Computed values

O-modified Cu(111) (13.7 O nm⁻² added to the bare surface), recoil ejection of O from the surface, oxygen at the very top of the slab, attached through 3 O–Cu bonds, recoiling perpendicularly outward, 0 K, 0.66 nm² cell
functional: r²SCAN molecular dynamics
remark: not checked against measurements
outward kinetic energy of escaped oxygen (estimated, 9.509 eV recoil): 2.77 eV

Ru(0001), with a quarter layer of O in hcp hollows (2×2), recoil ejection of O from the surface, kick 25° from the outward normal at a random open azimuth to the outermost O, which has 3 O-Ru bonds to the surface, 1.01 nm² cell at 0 K
functional: r²SCAN molecular dynamics
remark: not checked against measurements
outward kinetic energy of escaped oxygen (estimated, 7.612 eV recoil): 0.14 eV
outward kinetic energy of escaped oxygen (estimated, 8.12 eV recoil): 0.58 eV
outward kinetic energy of escaped oxygen (estimated, 9.565 eV recoil): 1.78 eV

bare anatase TiO2(101), recoil ejection of O from the surface, kick 25° from the outward normal at a random open azimuth to the O atom, which has 2 O-Ti bonds to the surface and is outermost, 1.16 nm² cell at 0 K
functional: r²SCAN molecular dynamics
remark: not checked against measurements
outward kinetic energy of escaped oxygen (estimated, 9.531 eV recoil): 0.22 eV
outward kinetic energy of escaped oxygen (estimated, 10.12 eV recoil): 0.67 eV
outward kinetic energy of escaped oxygen (estimated, 13.48 eV recoil): 3.43 eV